Computed values

Task: estimate the DFT-LDA result for PdTe2 in P-3m1 (remark: doubtful: it includes the strain energy of another functional's geometry).
Answer: energy relative to the pyrite phase -44.80 meV/atom